Simulation summary

crystal	symmetry	case	functional	average volume per atom [Å³/atom]
tetragonal Ca1 Mo2 O4	#141	ε_[100] = +2.4%, uniaxial	GGA-PBEsol	11.5